Calculations on the ThTiGe3 (30-31) surface (space group P63/mmc) with r²SCAN yield a surface formation energy of 1.18 J/m2.
With r²SCAN, we obtain for the TaV2C (201) surface (space group Cm) a surface formation energy of 2.20 J/m2.
With r2SCAN+rVV10, we obtain for the ordered In0.5Al0.5Sb (100) surface (space group P-4m2) a surface formation energy of 0.65 J/m2.
Calculations on the Ti3NbAl2C2 (10-10) surface (space group P3m1) with PBEsol yield a surface formation energy of 2.26 J/m2.
Calculations on the ordered SbTe0.5S2.5 (101) surface (space group P21/m) with r2SCAN+rVV10 yield a surface formation energy of 0.24 J/m2.
With r²SCAN, we obtain for the Fe3Al2Ge (10-11) surface (space group P63/mmc) a surface formation energy of 1.59 J/m2.
Calculations on the RbNaTe5 (110) surface (space group Cm) with r²SCAN yield a surface formation energy of 0.12 J/m2.
Calculations on the C6H5N3 (101) surface (space group P21/m) with r²SCAN yield a surface formation energy of 0.03 J/m2.
Calculations on the Ga3BN4 (10-1) surface (space group Cm) with r2SCAN+rVV10 yield a surface formation energy of 1.87 J/m2.
Calculations on the KTiTaO5 (001) surface (space group Pnma) with r²SCAN yield a surface formation energy of 0.35 J/m2.
Calculations on the (102) surface of Ga2GeSe (space group I-42d) with r2SCAN+rVV10 yield a surface formation energy of 0.81 J/m2.
Calculations on the La4ThTi2O12 (11-2) surface (space group C2/m) with r²SCAN yield a surface formation energy of 0.74 J/m2.
With r²SCAN, we obtain for the G-La2Si2O7 (10-2) surface (space group P21/c) a surface formation energy of 0.81 J/m2.
Calculations on the CaSb2O6 (110) surface (space group P42/mnm) with r2SCAN+rVV10 yield a surface formation energy of 1.29 J/m2.
With r2SCAN+rVV10, we obtain for the (111) surface of ZnV2O6 (space group Pbcn) a surface formation energy of 0.91 J/m2.
With r²SCAN, we obtain for the Hf7N8 (212) surface (space group P-1) a surface formation energy of 1.57 J/m2.
With r²SCAN, we obtain for the Ag2MgSiO4 (101) surface (space group I-4) (remark: may be polar) a surface formation energy of 1.01 J/m2.
With r²SCAN, we obtain for the UCo4B (11-22) surface (space group P6/mmm) a surface formation energy of 2.36 J/m2.
With r²SCAN, we obtain for the (10-11) surface of Mn6Fe7 (space group R-3m) a surface formation energy of 2.15 J/m2.
Calculations on the BaZn2O3 (010) surface (space group Cmc21) with r²SCAN yield a surface formation energy of 0.71 J/m2.
Calculations on the (12-32) surface of NaBa3TaO6 (space group R-3c) with r²SCAN yield a surface formation energy of 0.94 J/m2.
Calculations on the Nb3Mo (212) surface (space group P4/mmm) with r²SCAN yield a surface formation energy of 2.74 J/m2.
Calculations on the (010) surface of Zr2Co3Si5 (space group Ibam) with r²SCAN yield a surface formation energy of 1.82 J/m2.
With r²SCAN, we obtain for the HfTa11Si24 (21-1) surface (space group C2) a surface formation energy of 2.09 J/m2.
Calculations on the (111) surface of VMnB3 (space group Cmcm) with r²SCAN yield a surface formation energy of 2.59 J/m2.
With r²SCAN, we obtain for the ThNi2Al3 (11-21) surface (space group P6/mmm) (spin-paired calculation) a surface formation energy of 1.74 J/m2.
Calculations on the RbZnP (11-21) surface (space group P63/mmc) with r²SCAN yield a surface formation energy of 0.47 J/m2.
With r²SCAN, we obtain for the (321) surface of Rh3Sn7 (space group Im-3m) a surface formation energy of 0.73 J/m2.
Calculations on the Fe3Sn4 (20-1) surface (space group C2/m) with RPBE yield a surface formation energy of 0.68 J/m2.
With r²SCAN, we obtain for the Ca3TeO6 (21-34) surface (space group R-3) a surface formation energy of 1.18 J/m2.
With r²SCAN, we obtain for the Mn3Pd7 (40-1) surface (space group C2/m) a surface formation energy of 1.77 J/m2.
With r²SCAN, we obtain for the HfTi2 (311) surface (space group Cmcm) a surface formation energy of 2.05 J/m2.